Computed values

compound  symmetry  case  functional  remark  result
sinoite (Si₂N₂O)  -  interstitial ruthenium (Ruᵢ) diffusion, path: the lowest for long-range travel along one line, charge +1  HSE06  a rival form or path lies close; not checked against measurements  migration volume (positive if pressure raises the barrier) 6.0 Å³
4H-SiC  -  interstitial calcium (Caᵢ) diffusion, path: the lowest for long-range travel within one plane, charge +2  PBEsol  a rival form or path lies close; not checked against measurements  migration volume (positive if pressure raises the barrier) 4.8 Å³; slope of the migration barrier with tensile biaxial strain in the (001) plane 37 meV/%; slope of the migration barrier with tensile strain under uniaxial stress along [100] (minimum over orientations) 10 meV/%; slope of the migration barrier with tensile strain under uniaxial stress along [100] (maximum over orientations) 16 meV/%
diamond (C)  -  diffusion of carbon-site boron via carbon vacancies, path: the lowest for long-range travel, charge -2  PBEsol  the pair may not be bound; the same calculation in r2SCAN missed its lab check  migration volume (positive if pressure raises the barrier) -0.6 Å³; slope of the migration barrier with tensile biaxial strain in the (001) plane (minimum over orientations) 3 meV/%; slope of the migration barrier with tensile biaxial strain in the (001) plane (maximum over orientations) 73 meV/%; slope of the migration barrier with tensile strain under uniaxial stress along [110] (minimum over orientations) -138 meV/%; slope of the migration barrier with tensile strain under uniaxial stress along [110] (maximum over orientations) 141 meV/%
bixbyite In2O3  Ia-3  Be migration by the vacancy mechanism, path: the lowest for long-range travel, on In's site, paired with a vacancy of In, charge -4  r2SCAN  the pair may not be bound; a rival form or path lies close; not checked against measurements  migration volume (positive if pressure raises the barrier) 0.9 Å³; slope of the migration barrier with tensile biaxial strain in the (001) plane (minimum over orientations) -68 meV/%; slope of the migration barrier with tensile biaxial strain in the (001) plane (maximum over orientations) 102 meV/%; slope of the migration barrier with tensile strain under uniaxial stress along [110] (minimum over orientations) -83 meV/%; slope of the migration barrier with tensile strain under uniaxial stress along [110] (maximum over orientations) 43 meV/%
baddeleyite-type HfO₂  -  interstitial titanium (Tiᵢ) diffusion, path: the lowest for long-range travel along one line, charge +4  HSE06  a rival form or path lies close; not checked against measurements  migration volume (positive if pressure raises the barrier) 7.9 Å³; slope of the migration barrier with tensile biaxial strain in the (001) plane 6 meV/%; slope of the migration barrier with tensile strain under uniaxial stress along [100] -70 meV/%
zinc-blende GaAs  F-43m  Si migration by the interstitial mechanism, path: the lowest for long-range travel, charge +2  HSE06  the same calculation in r2SCAN missed its lab check  migration volume (positive if pressure raises the barrier) 3.8 Å³; slope of the migration barrier with tensile biaxial strain in the (001) plane (minimum over orientations) -37 meV/%; slope of the migration barrier with tensile biaxial strain in the (001) plane (maximum over orientations) 16 meV/%; slope of the migration barrier with tensile strain under uniaxial stress along [110] (minimum over orientations) -99 meV/%; slope of the migration barrier with tensile strain under uniaxial stress along [110] (maximum over orientations) 62 meV/%
hcp Co  -  interstitial helium (Heᵢ) diffusion, path: the lowest for long-range travel  PBEsol  a rival form or path lies close; the same calculation in RPBE missed its lab check  migration volume (positive if pressure raises the barrier) 0.6 Å³; slope of the migration barrier with tensile biaxial strain in the (001) plane 39 meV/%; slope of the migration barrier with tensile strain under uniaxial stress along [100] (minimum over orientations) -3 meV/%; slope of the migration barrier with tensile strain under uniaxial stress along [100] (maximum over orientations) 19 meV/%
hexagonal La2O3  P-3m1  Ar migration by the interstitial mechanism, path: the lowest for long-range travel within one plane, charge 0  PBEsol  a rival form or path lies close; not checked against measurements  migration volume (positive if pressure raises the barrier) 26.3 Å³; slope of the migration barrier with tensile biaxial strain in the (001) plane 305 meV/%; slope of the migration barrier with tensile strain under uniaxial stress along [100] (minimum over orientations) -4 meV/%; slope of the migration barrier with tensile strain under uniaxial stress along [100] (maximum over orientations) 157 meV/%
β-Ga₂O₃  -  interstitial carbon (Cᵢ) diffusion, path: the lowest for long-range travel along one line, charge +4  r2SCAN  a rival form or path lies close; not checked against measurements  migration volume (positive if pressure raises the barrier) -0.4 Å³; slope of the migration barrier with tensile biaxial strain in the (001) plane 2 meV/%; slope of the migration barrier with tensile strain under uniaxial stress along [100] 6 meV/%
Mo  -  interstitial hydrogen (Hᵢ) diffusion, path: the lowest for long-range travel  RPBE  the same calculation in PBEsol missed its lab check  migration volume (positive if pressure raises the barrier) 0.1 Å³; slope of the migration barrier with tensile biaxial strain in the (110) plane (minimum over orientations) -46 meV/%; slope of the migration barrier with tensile biaxial strain in the (110) plane (maximum over orientations) 10 meV/%; slope of the migration barrier with tensile strain under uniaxial stress along [100] (minimum over orientations) -32 meV/%; slope of the migration barrier with tensile strain under uniaxial stress along [100] (maximum over orientations) 15 meV/%
cubic Sc2O3  Ia-3  Li migration by the interstitial mechanism, path: the lowest for long-range travel, charge +1  PBEsol  a rival form or path lies close; not checked against measurements  migration volume (positive if pressure raises the barrier) 0.2 Å³; slope of the migration barrier with tensile biaxial strain in the (001) plane (minimum over orientations) -9 meV/%; slope of the migration barrier with tensile biaxial strain in the (001) plane (maximum over orientations) 5 meV/%; slope of the migration barrier with tensile strain under uniaxial stress along [110] (minimum over orientations) -36 meV/%; slope of the migration barrier with tensile strain under uniaxial stress along [110] (maximum over orientations) 39 meV/%
diamond cubic Si  Fd-3m  He migration by the interstitial mechanism, path: the lowest for long-range travel, charge 0  PBEsol  the same calculation in r2SCAN missed its lab check  migration volume (positive if pressure raises the barrier) 1.9 Å³; slope of the migration barrier with tensile biaxial strain in the (001) plane -13 meV/%; slope of the migration barrier with tensile strain under uniaxial stress along [110] (minimum over orientations) -27 meV/%; slope of the migration barrier with tensile strain under uniaxial stress along [110] (maximum over orientations) 15 meV/%
HfSiO₄  I4₁/amd  interstitial fluorine (Fᵢ) diffusion, path: the lowest for long-range travel along one line, charge +1  PBEsol  a rival form or path lies close; not checked against measurements  migration volume (positive if pressure raises the barrier) -4.6 Å³; slope of the migration barrier with tensile biaxial strain in the (001) plane 36 meV/%; slope of the migration barrier with tensile strain under uniaxial stress along [100] (minimum over orientations) 1 meV/%; slope of the migration barrier with tensile strain under uniaxial stress along [100] (maximum over orientations) 33 meV/%
hexagonal close-packed Ti  -  diffusion of titanium-site zinc via titanium vacancies, path: the lowest for long-range travel within one plane  PBEsol  a rival form or path lies close; this method missed its lab check  migration volume (positive if pressure raises the barrier) 1.9 Å³; slope of the migration barrier with tensile biaxial strain in the (001) plane -65 meV/%; slope of the migration barrier with tensile strain under uniaxial stress along [100] (minimum over orientations) -58 meV/%; slope of the migration barrier with tensile strain under uniaxial stress along [100] (maximum over orientations) 60 meV/%
fluorite-type CoSi₂  -  diffusion of cobalt-site platinum via cobalt vacancies, path: the lowest for long-range travel  RPBE  a rival form or path lies close; not checked against measurements  migration volume (positive if pressure raises the barrier) 7.1 Å³; slope of the migration barrier with tensile biaxial strain in the (001) plane (minimum over orientations) -87 meV/%; slope of the migration barrier with tensile biaxial strain in the (001) plane (maximum over orientations) 2 meV/%; slope of the migration barrier with tensile strain under uniaxial stress along [100] (minimum over orientations) -53 meV/%; slope of the migration barrier with tensile strain under uniaxial stress along [100] (maximum over orientations) 1 meV/%
Ta  Im-3m  Mo migration by the vacancy mechanism, path: the lowest for long-range travel, on Ta's site, paired with a vacancy of Ta  RPBE  the same calculation in PBEsol missed its lab check  migration volume (positive if pressure raises the barrier) 1.2 Å³; slope of the migration barrier with tensile biaxial strain in the (110) plane (minimum over orientations) -22 meV/%; slope of the migration barrier with tensile biaxial strain in the (110) plane (maximum over orientations) -5 meV/%; slope of the migration barrier with tensile strain under uniaxial stress along [100] -3 meV/%
C54 TiSi₂  -  diffusion of silicon-site germanium via silicon vacancies, path: the lowest for long-range travel along one line  RPBE  a rival form or path lies close; not checked against measurements  migration volume (positive if pressure raises the barrier) 1.5 Å³; slope of the migration barrier with tensile biaxial strain in the (001) plane -7 meV/%; slope of the migration barrier with tensile strain under uniaxial stress along [100] -22 meV/%
InP  -  interstitial silicon (Siᵢ) diffusion, path: the lowest for long-range travel, charge +2  HSE06  a rival form or path lies close; the same calculation in r2SCAN missed its lab check  migration volume (positive if pressure raises the barrier) 9.2 Å³; slope of the migration barrier with tensile biaxial strain in the (001) plane (minimum over orientations) -67 meV/%; slope of the migration barrier with tensile biaxial strain in the (001) plane (maximum over orientations) -4 meV/%; slope of the migration barrier with tensile strain under uniaxial stress along [110] (minimum over orientations) -68 meV/%; slope of the migration barrier with tensile strain under uniaxial stress along [110] (maximum over orientations) 63 meV/%
Rh  -  diffusion of rhodium-site magnesium via rhodium vacancies, path: the lowest for long-range travel  r2SCAN  the same calculation in PBEsol missed its lab check  migration volume (positive if pressure raises the barrier) 2.9 Å³; slope of the migration barrier with tensile biaxial strain in the (111) plane (minimum over orientations) -90 meV/%; slope of the migration barrier with tensile biaxial strain in the (111) plane (maximum over orientations) -57 meV/%; slope of the migration barrier with tensile strain under uniaxial stress along [100] (minimum over orientations) -131 meV/%; slope of the migration barrier with tensile strain under uniaxial stress along [100] (maximum over orientations) 53 meV/%
Al  -  diffusion of aluminum-site tungsten via aluminum vacancies, path: the lowest for long-range travel  PBEsol  this method missed its lab check  migration volume (positive if pressure raises the barrier) 3.2 Å³; slope of the migration barrier with tensile biaxial strain in the (111) plane (minimum over orientations) -51 meV/%; slope of the migration barrier with tensile biaxial strain in the (111) plane (maximum over orientations) 14 meV/%; slope of the migration barrier with tensile strain under uniaxial stress along [100] (minimum over orientations) -84 meV/%; slope of the migration barrier with tensile strain under uniaxial stress along [100] (maximum over orientations) 34 meV/%
InGaZnO4  P2/m  H migration by the interstitial mechanism, with its cations ordered, path: the lowest for long-range travel along one line, charge +1  HSE06  a rival form or path lies close; not checked against measurements  migration volume (positive if pressure raises the barrier) -0.2 Å³; slope of the migration barrier with tensile biaxial strain in the (001) plane 48 meV/%; slope of the migration barrier with tensile strain under uniaxial stress along [100] 25 meV/%
wurtzite GaN  P63mc  As migration by the interstitial mechanism, path: the lowest for long-range travel within one plane, charge +3  HSE06  a rival form or path lies close; not checked against measurements  migration volume (positive if pressure raises the barrier) 0.4 Å³; slope of the migration barrier with tensile biaxial strain in the (001) plane -199 meV/%; slope of the migration barrier with tensile strain under uniaxial stress along [100] (minimum over orientations) -131 meV/%; slope of the migration barrier with tensile strain under uniaxial stress along [100] (maximum over orientations) -26 meV/%
Ir  -  diffusion of iridium-site titanium via iridium vacancies, path: the lowest for long-range travel  r2SCAN  a rival form or path lies close; the same calculation in PBEsol missed its lab check  migration volume (positive if pressure raises the barrier) 3.5 Å³; slope of the migration barrier with tensile biaxial strain in the (111) plane (minimum over orientations) -162 meV/%; slope of the migration barrier with tensile biaxial strain in the (111) plane (maximum over orientations) -85 meV/%; slope of the migration barrier with tensile strain under uniaxial stress along [100] (minimum over orientations) -188 meV/%; slope of the migration barrier with tensile strain under uniaxial stress along [100] (maximum over orientations) 59 meV/%
Cu  -  interstitial boron (Bᵢ) diffusion, path: the lowest for long-range travel  PBEsol  this method missed its lab check  migration volume (positive if pressure raises the barrier) 1.6 Å³; slope of the migration barrier with tensile biaxial strain in the (111) plane (minimum over orientations) -128 meV/%; slope of the migration barrier with tensile biaxial strain in the (111) plane (maximum over orientations) 87 meV/%; slope of the migration barrier with tensile strain under uniaxial stress along [100] (minimum over orientations) -23 meV/%; slope of the migration barrier with tensile strain under uniaxial stress along [100] (maximum over orientations) 38 meV/%